Calculated properties

Task: estimate the PBEsol result for Ca-site Hf in tetragonal CaMgSb [I4/mmm] (1 in every 18 substituted) (remark: doubtful).
Answer: substitution energy E$_{sub}$ 1.7 eV